Computed values

crystal; system; functional; remark; core-level Ru 3d5/2 binding-energy shift (relative to the substrate's own line) [eV]
bare RuAl(110); "surface Ru atom (bonded to 6 Al and 4 Ru, and to C of the adsorbate; 0.1 Å above the adsorbate-free surface's top heavy atom; one of 2 alike) beside intact adsorbed CF, coverage 1.00 per nm²"; RPBE ΔSCF on r2SCAN+rVV10 geometries; "its lab check passed, but had no case like this; at best metastable, as a reacted form is lower"; 0.42